formula, space group, theory, shear modulus μ [GPa], modulus of elasticity [GPa]
NaLuO2, R-3m, r2SCAN, 66, 163